non-crystalline Al₂O₃ with OH, rearranged, then with 5.4 fluorine per nm² replacing OH, recoil ejection of AlF from the surface, kick along the outward normal to the group AlF as a whole with ligands that it shared with its neighbours, which has 3 Al-O and 1 F-Al bonds to the surface and whose Al lies 2.24 Å below the highest atom, 1.11 nm² cell at 0 K; r²SCAN (remark: not checked against measurements; a learned potential made the glass); neutral AlF removal energy at frozen geometry 11.47 eV
otherwise H-covered Si(001)-2×1, band of the symmetric C-H stretch of CH3 bonded to Si (one mode per cell) at the reacting site after the step SiH3CH3(g) → SiH3* + CH3* (at the two atoms of one dimer (bare Si and bare Ge)), 2.4 nm² cell; GGA-PBEsol (remark: the product may have lower forms); ν̃_harm 2947 cm^-1
fluorinated monoclinic HfO2(-111), with 18.3 F per nm², reaction Hf(acac)3* + F* + Hacac(g) → Hf(acac)4* + HF(g) at a top Hf atom (originally bonded to 6 F; already out on the surface, 6.3 Å from its lattice site), in a rebuilt form of the surface, 1.31 nm² cell; HSE06-D3(BJ)//r2SCAN+rVV10 (remark: not checked against measurements; a state may be metastable; crowded by its periodic images; the surface has many rebuilt forms, and lower ones may exist; the surface is metastable, as it has a lower form); ligand uptake energy (negative = exothermic) 0.71 eV
tungsten oxide WO₃ [#14], Mn on the W site (MnW); r²SCAN (remark: this charge state isn't settled); minimum Mn–O interatomic distance in charge state +1 1.78 Å; Δr(Mn) from the lattice site, q = +1 0.53 Å
intermediate in the gas-phase formation of Ir(CH₃)F₅ and In(CH₃)₂F from IrF₆ and In(CH₃)₃ via ligand exchange, quartet, whose only reacting bonds are the old Ir-F and the new In-F; PBE0-D3(BJ)//ωB97X-D3(BJ) (remark: not checked against measurements; strong spin-orbit coupling is left out); relative enthalpy ΔH at 298 K (isolated reactants taken as zero) -184.0 kJ mol⁻¹
SiF₃-Si(SiH₃)(GeH₃)₂/F⁻ etch reaction (SiGe cluster model, Si-Si bond breaking, aqueous), 3 further explicit waters, etchant at 1 mol/L, an alternative to the lowest path found, associative path; ωB97M-V/C-PCM//B3LYP-D4 (remark: this method missed its lab check; rough, as a constrained structure stands in for a saddle); Gibbs free energy barrier at 25 °C (largest rise from the reactants or any preceding minimum) 49.5 kJ mol⁻¹
Si–Si bond cleavage in the silicon cluster model SiH(SiH₃)(OH)-SiH₃ by HF and H₃O⁺ in aqueous solution, 3 further explicit waters, etchant at 1 mol/L, its parts already together, associative path; LC-ωPBE-D3(BJ)/SMD//B3LYP-D4 (remark: this method missed its lab check); Gibbs free energy barrier at 25 °C (largest rise from the reactants or any preceding minimum) 122.5 kJ mol⁻¹; log₁₀(k_TST/s⁻¹) per bond (25 °C, [preassociated etchant] = 1 M) -8.7
polar orthorhombic (Pca21) ZrO2 with La on 6.25% of the cation sites and compensating vacancies on 1.56% of the O sites, (111) film at -1% biaxial strain, one quasi-random Zr30La2O63 cell, uniform polarization reversal through the tetragonal structure; GGA-PBEsol (remark: the same calculation in r2SCAN+rVV10 missed its lab check; real films switch at far lower fields); intrinsic coercive field from max. dE/dP along the path, forward switching 8.4 MV/cm; backward intrinsic coercive field (maximum-slope estimate from the switching path) 2.9 MV/cm
zinc-blende SiGe, Mn on the Si site (MnSi), an ordered alloy, charge -1, spin 2, about Cs symmetry, nucleus: Si with 4 Ge at 2.37 to 2.41 Å, 3.95 Å from the atom with the most spin, mean of 2 alike; r2SCAN on HSE06 geometries (remark: may be spin-contaminated; the isotropic part lacks core polarization); isotropic ²⁹Si hyperfine parameter A_iso -6.17 MHz; ²⁹Si anisotropic HFCC A_aniso (A∥ = A_iso + 2A_aniso) -0.41 MHz
tetragonal (P42/nmc) Hf0.75Zr0.25O2 with Mg on 6.25% of the cation sites and compensating vacancies on 3.12% of the O sites, stress-free, one quasi-random Hf23Zr7Mg2O62 cell; HSE06 on r2SCAN+rVV10 geometries (remark: not checked against measurements; the tetragonal cell is distorted, and is tetragonal only on average); theoretical electronic band gap (counting any defect levels) 5.86 eV
α-cristobalite SiO₂(101) with 4.9 single Si-OH groups per nm², reaction O-H* + CrO2Cl2 → O-CrO2Cl* + HCl (first ligand exchange), 1.63 nm² cell; RPBE//r2SCAN+rVV10 (remark: not checked against measurements); precursor-state adsorption energy before reaction (negative = bound) 0.16 eV; E_rxn (separated products vs. separated reactants) 0.25 eV; reaction energy ΔE, separated reactants → adsorbed products (before desorption) 0.48 eV; E_des of the gaseous product -0.23 eV
m-ZrO₂, Cl–F defect pair (ClO–FO), charge +1, spin 1/2, on the O site with 3 Zr at a mean 2.09 Å and the O site with 3 Zr at a mean 2.09 Å, about C1 symmetry, nucleus: Zr with 7 O at 2.05 to 2.26 Å, 3.23 Å from the atom with the most spin; r2SCAN on HSE06 geometries (remark: not checked against measurements); e²qQ/h (⁹¹Zr) -31.8 MHz
amorphous Ga-Zn mixed oxide with a molar Ga-to-Zn ratio of 1:2, random O atom, defect-free; LAK with a full core hole on r2SCAN geometries (remark: such values missed their lab check; a learned potential made the glass); onset energy E_onset of the O K absorption edge at 0.25 Mb (average of 56 site values, 1 eV broadening, calibrated against the measured ZnO peak) 532.33 eV; lowest O K-edge XAS onset energy among 56 sites (at a cross section of 0.25 Mb, broadened by 1 eV, aligned to the experimental ZnO peak) 531.37 eV; max E_onset of the O K edge (56 sites, σ_abs = 0.25 Mb, broadening 1 eV, aligned to exp. ZnO peak) 533.21 eV; 1σ(E_onset) for O K-edge absorption over 56 sites 0.35 eV; average O K-edge XAS onset for the 12 atoms with 2 Ga and 1 Zn nearest neighbors (σ_abs = 0.25 Mb, 1 eV broadening, calibrated against the measured peak of ZnO) 532.50 eV; average O K-edge XAS onset for the 5 atoms with 2 Ga and 2 Zn nearest neighbors (σ_abs = 0.25 Mb, 1 eV broadening, calibrated against the measured peak of ZnO) 532.55 eV
aqueous [Te(C4H4O6)(OH)2], seesaw, singlet, ligand bound by 1 alcohol O and 1 carboxyl O, protonated at alcohol O and carboxyl O; ligand, in any protonation state: L-tartrate; ωB97M-V/SMD//B3LYP-D4 with no outer waters; Wiberg bond order from Te to the ligand's alcohol O 0.70; Te–ligand Wiberg bond order (carboxyl O donor) 0.38; minimum Te–OH Wiberg bond order 0.71; largest Te–hydroxide Wiberg bond order 0.74
gaseous Si(NHtBu), name: (tert-butylamido)silicon; binary-encounter-Bethe (BEB) theory on G0W0 levels//ωB97X-D3(BJ) (remark: this method missed its lab check); maximum total electron-impact ionization cross section 18.1 Å²
(2×1)-O phase on Mo(110), with half a monolayer of O in threefold hollow sites, one impact of a neutral 15 eV Ar atom, incident along the normal, aimed at a point 0.1 Å from the highest Mo atom, on a line that passes 1.77 Å from O 1.1 Å above the top and 1.78 Å from O 1.1 Å above the top, slab at 0 K; r2SCAN molecular dynamics (remark: one trajectory, not a mean); largest depth attained by Ar along the inward normal from the uppermost host atom (negative above it) -1.61 Å; minimum projectile–Mo distance along the trajectory 1.74 Å; minimum projectile–O distance along the trajectory 2.13 Å; highest recoil energy among the slab's molybdenum atoms 5.55 eV; highest recoil energy among the slab's oxygen atoms 1.14 eV
gaseous MnCp(CO)2(N2), name: dicarbonyl(cyclopentadienyl)(dinitrogen)manganese; r2SCAN-D4//ωB97X-D3(BJ) (remark: not checked against measurements; the double hybrid and the other functionals disagree); adiabatic ionization energy 7.52 eV; EA (adiabatic, anion made up of loosely associated fragments) 0.44 eV
amorphous In-Zn mixed oxide with a molar In-to-Zn ratio of 2:1, H atom (neighbours Zn at 1.74 Å (which has 4 O), In at 1.95 Å (3 O); nearest O at 2.47 and 2.54 Å) at an O vacancy with one H 3.3 Å away (charge -1; as H on metal; the missing O was bonded to 3 In and 1 Zn; the metals nearest to the vacant site are In at 1.8 Å, In at 1.9 Å, In at 2.0 Å, In at 3.4 Å and In at 3.5 Å); r²SCAN (remark: such values missed their lab check, which had only other elements; a learned potential made the glass; metals trap two of the electrons, and in HSE06 such forms are almost never as stable as charge +1); C_Q (e²qQ/h) of ²H 0.037 MHz; EFG asymmetry parameter η 0.89
a single Au adatom on Cu(110) under 1.5% of biaxial tension; transition-state theory on r2SCAN+rVV10 (remark: not checked against measurements); surface-diffusion hop rate per path, lowest-barrier direction, 25 °C 290000 s⁻¹; surface-diffusion hop rate per path, lowest-barrier direction, 100 °C 6.5e+06 s⁻¹; surface-diffusion hop rate per path, lowest-barrier direction, 250 °C 2.2e+08 s⁻¹; surface-diffusion hop rate per path, lowest-barrier direction, 400 °C 1.6e+09 s⁻¹
amorphous indium gallium zinc oxide with an atomic ratio of In:Ga:Zn = 3:1:1, In atom (bonded to 5 O; 3.62 Å from the defect) at an O vacancy holding one H (charge +1; as H on metal; the missing O was bonded to 3 In; nearest metals In at 2.0 Å, In at 2.1 Å, In at 2.3 Å, Zn at 2.8 Å and Ga at 3.3 Å); r²SCAN (remark: not checked against measurements; a learned potential made the glass; includes a lasting rearrangement of the glass; without the cell's charged background, about 0.2 eV higher per unit of positive charge; with the core hole its sign may differ); initial-state indium 1s core-electron binding energy minus its mean value in the film without defects -0.02 eV; change in the atom's initial-state In 1s binding energy on introducing the defect -0.09 eV
Fe6 cluster on defective freestanding 1L-MoS₂, with 1 of every 16 top-face S atoms missing, lowest form found, unreacted with the surface; rev-vdW-DF2 (remark: the same calculation in r2SCAN+rVV10 missed its lab check); excess energy per atom relative to the bulk metal 1.45 eV; energy released per atom on forming the adsorbed cluster from free gas-phase atoms (positive if exothermic) 3.58 eV
W/o-Hf₀.₅Zr₀.₅O₂/W stack in short circuit ((001)-oriented Pca2_1 film, (110)-oriented metal), 8 cation planes thick, ordered alloy, bcc W strained to fit the film, single domain, polarization counted from cubic fluorite, with Sn in place of all the outermost cations at its top interface, at the top electrode; r2SCAN+rVV10 (remark: this method missed its lab check; an interface reacted; includes any change in the interface's bonding); n-type SBH difference between polarization states (away from minus toward the electrode) -0.08 eV; effective charge-screening length l_eff -0.006 Å
single Au adatom on 3% biaxially tensile-strained Ta(110); transition-state theory on RPBE with r2SCAN+rVV10's prefactor (remark: not checked against measurements); surface-diffusion hop rate per path, lowest-barrier direction, 25 °C 1.8e+06 s⁻¹; surface-diffusion hop rate per path, lowest-barrier direction, 100 °C 2.4e+07 s⁻¹; surface-diffusion hop rate per path, lowest-barrier direction, 250 °C 4.5e+08 s⁻¹; surface-diffusion hop rate per path, lowest-barrier direction, 400 °C 2.3e+09 s⁻¹
hafnium oxide HfO₂ [#29], N–N defect pair (NO–NO), charge +1, spin 1/2, on the O site with 3 Hf at a mean 2.10 Å and the O site with 3 Hf at a mean 2.10 Å, about C1 symmetry, nucleus: Hf with 6 O at 2.10 to 2.31 Å and 1 N at 2.17 Å, 3.04 Å from the atom with the most spin; DD-PBE0 on HSE06 geometries (remark: the electron may be partly the host's own); Voronoi atomic spin population ρ 0.034 electrons